DFT results

Crystal & Space group & Theory & Density of states N(E) averaged over approximately E$_{F}$ ± 0.4 eV [states/eV per atom] \\
\hline
Mo$_{2}$NbHfS$_{8}$ & P$\bar{6}$m2, No. 187 & rev-vdW-DF2 & 0.289 \\